DFT results

Compound	Space group	System	Functional	Remark	Net magnetic moment [μB per atom]
RuNa₂Br₆	R3̄, no. 148	at the lattice parameters of Ag₂RuBr₆	DFT-HSE06	-	0.2
B2 PdMn	Pm3̄m, no. 221	-	WC	not the ground state	2.2